Relaxed structures from a DFT study of Ge on As's site at the Ga core of the 30° Shockley partial in GaAs (F-43m)

They can include metastable forms and reference structures, such as a clean host or a free molecule. Learned potentials proposed many of the starting structures, and made any amorphous part.

The defect in the dipole's cell (As287Ga288Ge, charge -1), relaxed in r2SCAN:
576
Lattice="21.4436 -19.6645 0.9696 20.3312 19.6645 -0.8532 0 0 16.0337" pbc="T T T"
As 12.494 9.409 -0.361
Ga 28.722 10.221 -0.286
As 17.199 6.136 -0.184
As 24.152 6.12 -0.153
Ga 19.524 6.942 -0.151
Ga 26.457 6.934 -0.206
As 19.49 9.394 -0.163
As 26.428 9.386 -0.21
Ga 14.835 10.212 -0.233
Ga 21.808 10.201 -0.158
As 14.857 12.675 -0.206
Ga 24.112 13.471 -0.15
As 21.915 2.85 -0.072
Ga 17.266 3.687 -0.119
Ga 24.22 3.67 -0.098
As 21.803 12.658 -0.122
Ga 17.193 13.484 -0.132
As 24.135 15.928 -0.075
Ga 22.028 0.4 0.045
As 17.251 15.944 -0.046
Ga 19.583 16.774 -0.019
As 12.97 -0.454 0.142
Ga 15.215 0.418 0.052
Ga 26.863 -2.859 0.236
Ga 12.986 -2.915 0.288
As 29.294 -6.937 0.401
As 31.644 -3.586 0.395
Ga 10.728 -6.306 0.47
Ga 31.625 -6.068 0.495
As 10.757 -3.896 0.477
As 8.391 -7.009 0.596
Ga 6.097 -2.904 0.721
Ga 34.002 -2.808 0.861
As 6.139 -0.428 0.86
Ga 3.9 0.441 0.967
As 41.224 -0.424 1.1
Ga 38.935 0.415 1.16
As 4.218 2.885 1.204
As 34.163 -0.364 1.278
Ga 6.579 3.687 1.266
As 6.635 6.145 1.368
Ga 34.489 3.748 1.506
As 34.526 6.191 1.536
Ga 8.981 6.93 1.556
Ga 11.325 10.253 1.616
As 11.428 2.812 1.683
As 32.19 2.995 1.675
As 13.692 6.134 1.722
Ga 29.908 6.994 1.671
As 29.896 9.434 1.692
As 9.582 -0.622 1.765
Ga 13.746 3.679 1.798
Ga 27.681 3.676 1.849
As 27.624 6.132 1.79
Ga 16.025 6.949 1.81
As 16.002 9.405 1.786
As 22.961 9.388 1.845
Ga 18.336 10.206 1.841
Ga 25.27 10.196 1.804
As 25.261 12.65 1.836
As 18.435 2.86 1.911
As 25.384 2.853 1.91
Ga 20.75 3.674 1.92
As 20.681 6.123 1.864
Ga 22.993 6.935 1.853
As 18.338 12.667 1.876
Ga 20.659 13.479 1.898
As 23.222 -0.424 2.046
As 30.044 -0.41 1.955
Ga 25.522 0.402 2.008
As 20.708 15.939 1.978
Ga 23.023 16.77 1.96
As 16.279 -0.412 2.113
Ga 11.765 0.398 2.075
Ga 18.578 0.413 2.069
As 18.73 -16.786 2.209
Ga 21.041 -15.956 2.176
As 21.044 -3.685 2.19
Ga 16.409 -2.864 2.216
Ga 23.358 -2.872 2.19
As 21.105 -13.5 2.251
Ga 16.497 -12.668 2.312
Ga 23.425 -12.683 2.261
As 16.502 -10.217 2.336
As 23.448 -10.227 2.289
Ga 18.81 -9.403 2.291
Ga 25.773 -9.414 2.333
As 18.789 -6.951 2.274
As 25.768 -6.958 2.306
Ga 21.101 -6.137 2.257
As 14.117 -3.702 2.307
As 28.053 -3.68 2.285
Ga 30.375 -2.823 2.322
Ga 14.155 -6.156 2.352
Ga 28.094 -6.136 2.378
Ga 9.554 -3.011 2.409
Ga 32.171 0.654 2.377
As 30.445 -10.258 2.482
Ga 11.878 -9.441 2.466
As 11.862 -6.998 2.496
As 32.794 -6.934 2.534
Ga 7.23 -6.204 2.616
As 7.249 -3.758 2.67
Ga 7.492 0.414 2.747
Ga 35.14 -6.152 2.758
As 35.192 -3.692 2.842
Ga 37.547 -2.886 2.935
As 2.832 -0.427 2.976
Ga 0.548 0.42 3.036
As 37.79 -0.431 3.145
Ga 35.507 0.368 3.243
As 7.794 2.828 3.259
As 35.616 2.858 3.46
Ga 10.168 3.588 3.608
As 10.162 6.073 3.593
Ga 33.378 6.99 3.561
As 12.488 9.406 3.644
Ga 31.083 3.846 3.69
As 31.05 6.261 3.68
Ga 12.494 6.932 3.701
Ga 28.739 10.221 3.716
As 14.929 2.858 3.846
As 28.841 2.86 3.842
As 17.195 6.131 3.831
Ga 26.463 6.945 3.799
As 19.48 9.4 3.845
As 26.441 9.397 3.794
Ga 14.823 10.214 3.781
As 14.849 12.681 3.804
As 21.921 2.845 3.93
Ga 17.258 3.68 3.897
Ga 24.22 3.672 3.907
As 24.159 6.124 3.856
Ga 19.523 6.947 3.868
Ga 21.803 10.197 3.861
As 21.813 12.66 3.89
Ga 17.184 13.493 3.886
Ga 24.124 13.479 3.861
As 24.179 15.942 3.932
Ga 22.064 0.4 4.039
Ga 28.914 0.38 3.979
As 17.232 15.95 3.97
Ga 19.561 16.773 3.997
As 19.767 -0.417 4.063
As 26.628 -0.423 4.057
Ga 15.058 0.415 4.087
As 22.183 -16.782 4.173
Ga 17.577 -15.962 4.231
Ga 24.511 -15.952 4.184
As 17.577 -3.689 4.217
As 24.532 -3.693 4.22
Ga 19.879 -2.867 4.184
As 12.733 -0.433 4.198
As 17.639 -13.503 4.299
As 24.582 -13.497 4.269
Ga 19.948 -12.682 4.264
Ga 26.915 -12.684 4.332
As 19.964 -10.225 4.292
Ga 22.28 -9.409 4.29
As 15.327 -6.962 4.341
As 22.265 -6.955 4.271
Ga 17.63 -6.14 4.279
Ga 24.587 -6.145 4.295
Ga 12.939 -2.882 4.3
Ga 26.85 -2.866 4.253
As 13.05 -10.239 4.438
As 26.949 -10.223 4.351
Ga 15.348 -9.41 4.351
As 29.3 -6.934 4.409
As 31.662 -3.585 4.4
Ga 29.285 -9.407 4.46
Ga 10.669 -6.142 4.487
Ga 31.633 -6.068 4.502
As 10.637 -3.662 4.501
As 8.384 -6.994 4.604
Ga 6.165 -2.905 4.723
As 6.414 -0.439 4.818
Ga 34.045 -2.847 4.855
Ga 4.088 0.416 4.939
Ga 32.257 0.649 4.86
As 41.153 -0.423 5.129
Ga 38.865 0.415 5.202
As 4.247 2.874 5.202
As 34.381 -0.431 5.274
Ga 6.595 3.678 5.26
As 6.645 6.139 5.365
Ga 34.51 3.753 5.485
As 34.534 6.194 5.544
As 32.228 2.974 5.638
Ga 8.987 6.931 5.558
Ga 11.331 10.254 5.626
As 11.383 2.786 5.713
As 13.679 6.115 5.734
Ga 29.9 7.004 5.71
As 29.89 9.441 5.715
Ga 13.723 3.654 5.815
Ga 27.669 3.683 5.828
As 27.615 6.138 5.799
Ga 16.015 6.945 5.824
As 15.999 9.402 5.778
Ga 25.269 10.19 5.807
As 30.244 -0.352 5.948
As 18.44 2.859 5.917
As 25.374 2.856 5.92
Ga 20.755 3.673 5.92
As 20.679 6.111 5.876
Ga 22.983 6.942 5.856
As 22.971 9.393 5.858
Ga 18.349 10.185 5.891
As 25.257 12.643 5.851
As 18.337 12.657 5.868
Ga 20.655 13.476 5.908
Ga 18.594 0.413 6.04
Ga 25.482 0.404 6.047
As 20.716 15.939 5.974
Ga 23.029 16.778 5.953
As 16.302 -0.42 6.06
As 23.193 -0.424 6.075
As 18.715 -16.785 6.221
Ga 21.031 -15.954 6.188
As 21.04 -3.686 6.205
Ga 16.41 -2.87 6.209
Ga 23.352 -2.872 6.204
As 21.1 -13.498 6.261
Ga 16.503 -12.665 6.319
Ga 23.42 -12.675 6.271
As 16.503 -10.215 6.348
As 23.449 -10.22 6.298
Ga 18.811 -9.402 6.302
Ga 25.776 -9.406 6.343
As 18.787 -6.95 6.288
As 25.776 -6.948 6.314
Ga 14.159 -6.161 6.346
Ga 21.099 -6.137 6.269
As 14.118 -3.708 6.285
As 28.077 -3.66 6.289
Ga 30.404 -2.786 6.32
Ga 11.623 0.386 6.272
Ga 11.875 -9.445 6.442
As 11.864 -7.003 6.437
Ga 28.106 -6.122 6.384
As 30.45 -10.258 6.49
As 32.793 -6.934 6.546
Ga 7.223 -6.217 6.633
Ga 9.52 -3.009 6.626
As 7.224 -3.774 6.716
Ga 35.139 -6.153 6.779
As 35.178 -3.691 6.879
As 2.87 -0.417 6.915
Ga 7.349 0.436 6.948
Ga 37.53 -2.879 6.959
Ga 0.58 0.421 6.992
As 37.707 -0.417 7.202
As 9.514 -0.615 7.256
Ga 35.412 0.444 7.334
As 7.757 2.855 7.287
As 35.6 2.903 7.481
Ga 10.148 3.606 7.631
As 10.154 6.084 7.605
Ga 33.37 6.994 7.568
Ga 31.084 3.728 7.675
As 31.069 6.181 7.677
Ga 12.491 6.936 7.708
As 12.497 9.408 7.656
Ga 28.718 10.22 7.731
As 28.813 2.884 7.839
As 17.204 6.123 7.833
Ga 26.449 6.936 7.811
As 26.425 9.387 7.808
Ga 14.843 10.205 7.783
As 14.863 12.671 7.811
Ga 29 0.44 7.912
As 14.943 2.846 7.851
As 21.912 2.85 7.945
Ga 17.253 3.686 7.898
Ga 24.214 3.676 7.918
As 24.145 6.125 7.865
Ga 19.519 6.993 7.865
Ge 19.489 9.393 7.854
Ga 21.755 10.189 7.857
As 21.818 12.656 7.895
Ga 17.203 13.478 7.884
Ga 24.109 13.481 7.867
As 24.141 15.937 7.942
As 26.7 -0.41 8.033
As 17.253 15.94 7.97
Ga 19.583 16.775 7.998
As 19.724 -0.414 8.081
Ga 15.211 0.412 8.069
Ga 22.027 0.403 8.061
As 22.191 -16.782 8.172
Ga 17.578 -15.957 8.247
Ga 24.52 -15.954 8.182
As 17.561 -3.684 8.228
As 24.542 -3.685 8.225
Ga 19.866 -2.863 8.194
As 12.966 -0.46 8.159
As 17.638 -13.499 8.31
As 24.586 -13.499 8.268
Ga 19.948 -12.68 8.275
Ga 26.921 -12.694 8.333
As 19.968 -10.224 8.301
Ga 22.284 -9.407 8.299
As 22.272 -6.952 8.279
Ga 17.618 -6.136 8.29
Ga 24.593 -6.139 8.302
Ga 12.984 -2.919 8.305
Ga 26.862 -2.858 8.253
As 13.028 -10.22 8.447
As 26.95 -10.23 8.357
Ga 15.336 -9.41 8.361
As 15.311 -6.958 8.352
As 29.296 -6.937 8.418
As 31.646 -3.587 8.412
Ga 29.284 -9.411 8.467
Ga 10.725 -6.307 8.487
Ga 31.628 -6.07 8.512
As 10.755 -3.898 8.494
As 8.39 -7.009 8.613
Ga 6.1 -2.898 8.738
Ga 34.005 -2.81 8.878
As 6.14 -0.423 8.878
Ga 3.9 0.443 8.984
As 41.225 -0.423 9.116
Ga 38.936 0.412 9.176
As 4.218 2.886 9.221
As 34.164 -0.366 9.295
Ga 6.579 3.688 9.283
As 6.635 6.145 9.386
Ga 34.488 3.747 9.522
As 34.526 6.19 9.553
Ga 8.982 6.931 9.573
Ga 11.33 10.252 9.633
As 11.426 2.81 9.7
As 32.19 2.994 9.691
As 13.692 6.133 9.737
Ga 29.905 6.995 9.689
As 29.892 9.434 9.711
As 9.581 -0.622 9.783
Ga 13.743 3.679 9.812
As 27.62 6.134 9.806
Ga 16.025 6.956 9.81
As 16.003 9.411 9.812
As 22.97 9.395 9.85
Ga 18.354 10.196 9.811
Ga 25.269 10.194 9.828
As 18.435 2.858 9.924
As 25.381 2.856 9.926
Ga 20.752 3.674 9.944
Ga 27.677 3.678 9.866
As 20.677 6.11 9.87
Ga 22.98 6.944 9.871
As 25.262 12.65 9.85
As 18.334 12.664 9.903
Ga 20.653 13.478 9.899
As 30.044 -0.41 9.97
Ga 25.52 0.404 10.025
As 20.709 15.94 9.994
Ga 23.022 16.773 9.974
As 16.277 -0.414 10.13
As 23.22 -0.421 10.064
Ga 11.764 0.397 10.092
Ga 18.576 0.414 10.086
As 18.73 -16.787 10.225
Ga 21.041 -15.956 10.192
As 21.043 -3.684 10.206
Ga 16.408 -2.865 10.233
Ga 23.357 -2.87 10.208
As 21.105 -13.501 10.268
Ga 16.497 -12.668 10.329
Ga 23.425 -12.683 10.278
As 23.448 -10.227 10.306
Ga 18.81 -9.403 10.307
Ga 25.774 -9.414 10.349
As 18.789 -6.951 10.29
As 25.768 -6.957 10.322
Ga 21.101 -6.136 10.274
As 14.116 -3.704 10.324
As 28.053 -3.68 10.301
Ga 30.376 -2.823 10.337
As 16.502 -10.218 10.352
Ga 14.154 -6.157 10.369
Ga 28.095 -6.135 10.394
Ga 9.554 -3.011 10.426
Ga 32.171 0.653 10.393
As 30.448 -10.258 10.5
Ga 11.875 -9.441 10.484
As 11.86 -6.998 10.513
As 32.797 -6.935 10.552
Ga 7.229 -6.204 10.633
As 7.25 -3.757 10.687
Ga 35.144 -6.155 10.771
Ga 7.492 0.416 10.764
As 35.194 -3.695 10.859
Ga 37.551 -2.891 10.952
As 2.832 -0.424 10.994
Ga 0.548 0.42 11.053
As 37.791 -0.435 11.163
Ga 35.509 0.366 11.26
As 7.794 2.829 11.276
As 35.617 2.857 11.477
Ga 10.169 3.588 11.625
As 10.163 6.073 11.611
Ga 33.377 6.989 11.578
Ga 31.083 3.846 11.706
As 31.05 6.261 11.696
Ga 12.494 6.933 11.714
As 12.487 9.406 11.67
Ga 28.739 10.221 11.738
As 17.195 6.132 11.837
Ga 26.463 6.946 11.818
As 26.44 9.397 11.818
Ga 14.823 10.215 11.789
As 14.849 12.681 11.824
As 14.929 2.858 11.86
As 28.841 2.86 11.858
Ga 17.258 3.681 11.907
Ga 24.22 3.672 11.926
As 24.159 6.124 11.868
Ga 19.523 6.948 11.864
As 19.48 9.401 11.861
Ga 21.803 10.197 11.857
As 21.813 12.66 11.896
Ga 17.184 13.493 11.894
Ga 24.124 13.48 11.871
As 24.179 15.943 11.946
Ga 28.914 0.379 11.995
As 21.922 2.845 11.954
As 17.232 15.95 11.995
Ga 19.562 16.773 12.01
As 19.767 -0.417 12.08
As 26.628 -0.423 12.073
Ga 15.058 0.415 12.103
Ga 22.064 0.4 12.062
As 22.183 -16.781 12.19
Ga 17.577 -15.963 12.247
Ga 24.511 -15.952 12.201
As 17.577 -3.688 12.234
As 24.532 -3.693 12.236
Ga 19.879 -2.866 12.202
As 12.733 -0.433 12.215
As 17.638 -13.503 12.315
As 24.582 -13.497 12.286
Ga 19.948 -12.682 12.281
Ga 26.915 -12.685 12.349
As 19.964 -10.225 12.309
Ga 22.28 -9.409 12.306
As 22.265 -6.955 12.287
Ga 17.63 -6.139 12.296
Ga 24.587 -6.145 12.311
Ga 12.939 -2.882 12.317
Ga 26.85 -2.866 12.269
As 26.949 -10.223 12.367
Ga 15.348 -9.411 12.368
As 15.327 -6.962 12.358
As 29.299 -6.934 12.425
As 31.662 -3.585 12.416
As 13.05 -10.24 12.455
Ga 29.284 -9.407 12.476
Ga 10.669 -6.142 12.505
Ga 31.633 -6.069 12.517
As 10.637 -3.662 12.518
As 8.384 -6.994 12.621
Ga 6.165 -2.905 12.739
As 6.414 -0.439 12.835
Ga 34.045 -2.847 12.87
Ga 32.258 0.648 12.876
Ga 4.088 0.416 12.956
As 41.153 -0.424 13.146
Ga 38.865 0.415 13.219
As 4.247 2.874 13.219
As 34.381 -0.432 13.291
Ga 6.595 3.677 13.277
As 6.645 6.139 13.382
Ga 34.511 3.753 13.501
As 34.535 6.194 13.56
Ga 8.986 6.931 13.575
Ga 11.325 10.255 13.643
As 11.386 2.788 13.731
As 32.229 2.974 13.654
As 13.68 6.117 13.75
Ga 29.903 7.004 13.727
As 29.894 9.441 13.733
Ga 13.726 3.655 13.83
Ga 27.672 3.681 13.845
As 27.619 6.136 13.815
Ga 16.017 6.939 13.826
As 16 9.397 13.806
Ga 25.268 10.192 13.83
As 18.441 2.86 13.931
As 25.377 2.853 13.936
Ga 20.754 3.674 13.943
As 20.683 6.123 13.882
Ga 22.995 6.934 13.873
As 22.96 9.386 13.864
Ga 18.335 10.201 13.861
As 25.255 12.644 13.865
As 18.341 12.662 13.895
Ga 20.663 13.479 13.909
As 30.245 -0.353 13.964
As 20.716 15.939 13.991
Ga 23.03 16.776 13.968
As 16.303 -0.418 14.076
As 23.195 -0.427 14.093
Ga 18.596 0.413 14.057
Ga 25.484 0.401 14.064
As 18.715 -16.785 14.238
Ga 21.03 -15.955 14.205
As 21.04 -3.686 14.221
Ga 16.411 -2.869 14.226
Ga 23.353 -2.875 14.222
As 21.1 -13.499 14.278
Ga 16.503 -12.665 14.335
Ga 23.419 -12.676 14.288
As 23.448 -10.22 14.314
Ga 18.811 -9.402 14.319
As 18.787 -6.951 14.305
As 25.776 -6.949 14.33
Ga 21.099 -6.138 14.286
As 14.119 -3.707 14.302
As 28.077 -3.66 14.305
Ga 30.404 -2.786 14.335
Ga 11.625 0.387 14.289
As 16.504 -10.215 14.364
Ga 25.775 -9.407 14.359
Ga 14.16 -6.16 14.363
Ga 28.106 -6.122 14.4
As 30.446 -10.258 14.508
Ga 11.878 -9.444 14.46
As 11.865 -7.002 14.454
As 32.79 -6.933 14.564
Ga 9.521 -3.009 14.643
Ga 7.224 -6.217 14.65
As 7.224 -3.775 14.732
Ga 35.134 -6.15 14.792
As 35.176 -3.689 14.897
As 2.87 -0.419 14.932
Ga 37.528 -2.875 14.976
Ga 0.58 0.42 15.009
Ga 7.349 0.434 14.965
As 37.706 -0.414 15.22
As 9.515 -0.614 15.273
As 7.757 2.854 15.304
Ga 35.411 0.445 15.351
As 35.6 2.904 15.498
Ga 10.148 3.606 15.648
As 10.155 6.085 15.622
Ga 33.372 6.994 15.584
Ga 31.087 3.727 15.692
As 31.071 6.18 15.694
Ga 12.492 6.936 15.725
Ga 29.002 0.438 15.929
As 14.95 2.856 15.868
As 28.816 2.882 15.856
As 26.702 -0.412 16.05
As 19.725 -0.414 16.098
As 22.191 -16.783 16.189
Ga 24.519 -15.955 16.199
As 17.561 -3.683 16.245
As 24.543 -3.688 16.242
Ga 19.867 -2.864 16.211
Ga 17.578 -15.957 16.264
As 17.637 -13.499 16.327
As 24.585 -13.499 16.285
Ga 19.948 -12.68 16.292
As 19.968 -10.224 16.318
Ga 22.284 -9.407 16.316
As 22.272 -6.953 16.296
Ga 17.619 -6.136 16.307
Ga 24.593 -6.141 16.318
Ga 26.92 -12.695 16.35
As 26.947 -10.231 16.374
Ga 15.339 -9.409 16.378
As 15.313 -6.957 16.369
As 13.032 -10.22 16.464
Ga 29.28 -9.411 16.484
